compound & system & theory & remark & defect transition level (+2/0) above E$_V$ of In$_{0.5}$Ga$_{0.5}$As [eV] & (+2/0) charge transition level below the CBM of In$_{0.5}$Ga$_{0.5}$As [eV] & +2/0 CTL referenced to the VBM of amorphous Al$_2$O$_3$ [eV] & thermodynamic transition level (+2/0), energy below the conduction band minimum of amorphous Al$_2$O$_3$ [eV] \\
\hline
interstitial O near the interface of Al2O3 on cation-terminated In0.5Ga0.5As(001) & 6.0 Å into the In0.5Ga0.5As from interface 2, the lower cation-terminated (001) face of In0.5Ga0.5As against Al2O3, bonded to 1 As + 1 Ga + 1 In at charge +2, bonded to 2 Ga + 2 In at charge -2 & HSE06 & one site in one model; its depth differs with its charge; this method missed its lab check & 0.07 & 0.45 & 1.96 & 3.48 \\